Computed values

BaPd2Ga (space group P63/mmc), (11-20) surface, 8.8 Å film / HSEsol / density of states within about 0.2 eV of the Fermi level 0.449 states/eV per atom
CsKZnSn (space group No. 11), V_Sn (q = 0), pure-element reservoirs, 32-atom supercell / vdW-DF2 (remark: doubtful: it includes the strain energy of another functional's geometry) / formation energy 1.87 eV
CaO2 (space group No. 205) / r²SCAN+rVV10 / calculated band gap 4.12 eV
BaPtSi3 (space group No. 107), V_Pt (q = 0), pure-element reservoirs, 25-atom supercell / GGA-PBEsol / formation energy 3.46 eV